[DFT (r2SCAN)] Pt impurity at the Sigma 11 (113) symmetric tilt boundary about [1-10] in fcc Ir, most favorable segregation site, 1 solute per 0.86 nm²: solute-to-nearest-Ir distance for the Pt solute = 2.74 Å, q_Bader of the Pt solute = -0.18 e, Voronoi cell volume of the Pt solute = 15.4 Å3